Computed values

When the point defect V_Si in sinoite (disilicon dinitride oxide) (total spin moment of 0 μB in the -2 charge state and 1 μB in the -3 charge state, with a metastable structure in the -3 charge state) is calculated with HSE06 + one-dimensional multiphonon theory (remark: a lower electronic state was found; the carrier changes its orbital on the way; one vibration describes it poorly; from an extrapolated curve; the repulsion is overstated; depends on where the coupling is taken; such values missed their lab check badly, and real capture can be far faster), the direct nonradiative multiphonon electron capture cross section at T = 300 K, initial charge state -2 is 1.1e-23 cm², the direct nonradiative multiphonon electron capture cross section at T = 450 K, initial charge state -2 is 1.3e-22 cm², the Cn (300 K, direct multiphonon capture, defect charge q = -2 before capture) is 1.8e-16 cm³/s and the thermal activation energy of σn near 300 K, electron capture at q = -2 is 0.17 eV.

We ran DD-r²SCAN + one-dimensional multiphonon theory with HSE06 coupling on the point defect Pt_Si in zinc blende SiGe (ordered-alloy cell, N↑ − N↓ equivalent to 1 μB with defect charge +1 and 2 μB with defect charge 0) (remark: the same atoms are lower as another defect; the spin is unsure; from an extrapolated curve; other routes probably dominate; such values missed their lab check badly, and real capture can be far faster) and found that its direct multiphonon hole capture cross-section at 300 K, charge state 0 is 2.4e-17 cm².

We ran HISS + one-dimensional multiphonon theory with HSE06 coupling on the Y_Al–V_Al pair in wurtzite aluminium nitride (μ_tot(q = 0) = 3 μB, μ_tot(q = -1) = 2 μB) (remark: the spin is unsure; from an extrapolated curve; other routes probably dominate; depends on where the coupling is taken; such values missed their lab check badly, and real capture can be far faster) and found that its direct multiphonon hole capture cross-section at 300 K, charge state -1 is 6.4e-20 cm².

We ran DD-r²SCAN + one-dimensional multiphonon theory with HSE06 coupling on the point defect V_C in 4H-carborundum (k-type C site, M = 1 μB (q = +1), M = 0 μB (q = 0), metastable structure at q = 0) (remark: a lower electronic state was found; such values missed their lab check badly, and real capture can be far faster) and found that its direct multiphonon hole capture cross-section at 300 K, charge state 0 is 1.7e-19 cm².

We ran HSE06 + one-dimensional multiphonon theory on the point defect Pt_i in wurtzite gallium mononitride (P63mc) (μ_tot(q = +1) = 1 μB, μ_tot(q = 0) = 0 μB) (remark: such values missed their lab check badly, and real capture can be far faster) and found that its direct multiphonon hole capture cross-section at 300 K, charge state 0 is 8.6e-18 cm², its direct multiphonon hole capture cross-section at 150 K, charge state 0 is 6.1e-18 cm², its direct multiphonon hole capture cross-section at 450 K, charge state 0 is 1.4e-17 cm², its hole trapping coefficient at 300 K via direct multiphonon emission, trap charge state 0 prior to capture is 8.6e-11 cm³/s and its thermal activation energy of σp near 300 K, hole capture by the defect in charge state 0 is 0.02 eV.

We ran HISS + one-dimensional multiphonon theory with HSE06 coupling on the point defect Cd_Si in alpha-quartz silicon(IV) oxide (P3221) (μ_tot(q = +1) = 1 μB, μ_tot(q = 0) = 0 μB) (remark: it has rearranged away from the named sites; the same atoms are lower as another defect; from an extrapolated curve; other routes probably dominate; such values missed their lab check badly, and real capture can be far faster) and found that its direct multiphonon hole capture cross-section at 300 K, charge state 0 is 3.3e-16 cm².

When S on O's site in monoclinic ZrO2 (P21/c) (on the O site with 3 Zr neighbours at a mean 2.09 Å, net spin 0 μB at charge +2 and 1 μB at charge +1) is calculated with HISS + one-dimensional multiphonon theory with HSE06 coupling (remark: it has rearranged away from the named sites; a lower electronic state was found; one charge is never the lowest (negative U); the host also self-traps holes; depends on where the coupling is taken; such values missed their lab check badly, and real capture can be far faster), the direct multiphonon hole capture cross-section at 300 K, charge state +1 is 3.1e-18 cm².

We ran HISS + one-dimensional multiphonon theory with HSE06 coupling on the point defect N_i in wurtzite zinc monoxide (P63mc) (total spin moment of 1 μB in the +2 charge state and 2 μB in the +1 charge state, with a metastable structure in the +2 charge state) (remark: one charge is never the lowest (negative U); other routes probably dominate; such values missed their lab check badly, and real capture can be far faster) and found that its direct multiphonon hole capture cross-section at 300 K, charge state +1 is 5.2e-24 cm².

When Hg on Ga's site in InGaZnO4 (P2/m) (with its cations ordered, net spin 1 μB at charge 0 and 0 μB at charge -1) is calculated with r²SCAN + one-dimensional multiphonon theory with HSE06 coupling (remark: from an extrapolated curve; other routes probably dominate; such values missed their lab check badly, and real capture can be far faster), the direct multiphonon hole capture cross-section at 300 K, charge state -1 is 7.6e-17 cm².

When the point defect Ru_i in monoclinic hafnium dioxide (P21/c) (total spin moment of 0 μB in the 0 charge state and 1 μB in the -1 charge state, with a metastable structure in the -1 charge state) is calculated with DD-r²SCAN + one-dimensional multiphonon theory with HSE06 coupling (remark: one charge is never the lowest (negative U); from an extrapolated curve; near or past the s-wave limit, so it only shows fast capture; such values missed their lab check badly, and real capture can be far faster), the direct nonradiative multiphonon electron capture cross section at T = 300 K, initial charge state 0 is 1.1e-13 cm².

When the point defect Ag_Ti in rutile titanium(IV) oxide (P42/mnm) (μ_tot(q = -2) = 1 μB, μ_tot(q = -3) = 0 μB) is calculated with r²SCAN + one-dimensional multiphonon theory with HSE06 coupling (remark: depends on the cell's size; the host also self-traps holes; from an extrapolated curve; other routes probably dominate; depends on where the coupling is taken; such values missed their lab check badly, and real capture can be far faster), the direct multiphonon hole capture cross-section at 300 K, charge state -3 is 9.7e-21 cm².

We ran HSE06 + one-dimensional multiphonon theory on Hg on Ga's site in β-Ga2O3 (C2/m) (on the Ga site with 6 O neighbours at a mean 2.00 Å, net spin 1 μB at charge 0 and 0 μB at charge -1) (remark: depends on where the coupling is taken; such values missed their lab check badly, and real capture can be far faster) and found that its direct nonradiative multiphonon electron capture cross section at T = 300 K, initial charge state 0 is 1.8e-20 cm², its direct nonradiative multiphonon electron capture cross section at T = 150 K, initial charge state 0 is 1.4e-21 cm², its direct nonradiative multiphonon electron capture cross section at T = 450 K, initial charge state 0 is 1.8e-19 cm², its Cn (300 K, direct multiphonon capture, defect charge q = 0 before capture) is 4.1e-13 cm³/s and its thermal activation energy of σn near 300 K, electron capture at q = 0 is 0.13 eV.